Simulation summary

r2SCAN + T-matrix and Boltzmann transport gives a molybdenum atom occupying a gallium lattice site in alpha-GaN (charge state +1, 2 unpaired electrons, free-carrier scattering neglected, directionally averaged) (remark: this method missed its lab check on dopants that give free carriers; the defect's scattering is probably a little low; leaves out scattering by the defect's spin or reorientation) a phononic thermal conductivity at 300 K with 1 × 10¹⁷ defects per cubic centimeter of 240 W m⁻¹ K⁻¹, a κ_lat(300 K) at a defect concentration of 1×10¹⁸ cm⁻³ of 238 W m⁻¹ K⁻¹, a lattice thermal conductivity at 300 K for a defect concentration of 1 × 10¹⁹ cm⁻³ of 218 W m⁻¹ K⁻¹, a lattice thermal conductivity at 300 K for a defect concentration of 1 × 10²⁰ cm⁻³ of 142 W m⁻¹ K⁻¹ and a lattice thermal conductivity at 300 K for a defect concentration of 1 × 10²¹ cm⁻³ of 57.7 W m⁻¹ K⁻¹. DFT-HSE06 gives a molybdenum atom occupying a silicon lattice site in 4H-SiC (space group P63mc) (2a site, CN = 4 (C), d_avg = 1.88 Å) a distance between Mo and its nearest neighbor C in the +2 charge state of 1.94 Å, a Δr(Mo) from the lattice site, q = +2 of 0.05 Å, a distance between Mo and its nearest neighbor C in the +1 charge state of 1.97 Å, a Δr(Mo) from the lattice site, q = +1 of 0.07 Å, a distance between Mo and its nearest neighbor C in the 0 charge state of 2.02 Å and a Δr(Mo) from the lattice site, q = 0 of 0.09 Å.